amine-functionalized monoclinic HfO₂(001) bearing 3.8 bridging NH₂ and 3.8 bridging OH groups per square nanometer, surface Hf atom (bonded to 5 O and N, and to O of the adsorbate; 1.2 Å below the adsorbate-free surface's top heavy atom) beside adsorbed atomic O, surface coverage 0.95 nm⁻² by r2SCAN+rVV10 (remark: the surface is metastable, as it has a lower form; at best metastable, as a reacted form is lower; a bond of the surface opens) => Hf-O bond length (min) 2.02 Å, d_max(Hf–O) 2.30 Å, Hf–N bond length 2.24 Å, d(Hf–O_ads) 2.07 Å